According to HSE, RbHgBiBrCl$_{5}$ (space group P1, triclinic) (remark: doubtful: it includes the strain energy of another functional's geometry) has an energy of mixing from RbHgBiBr6 and RbHgBiCl6 in the P312 structure of -3.166 meV/atom.